First-principles data

Task: estimate the r²SCAN+D3(BJ) result for ordered Al0.75In0.25Se (space group Cm).
Answer: theoretical energy band gap 1.50 eV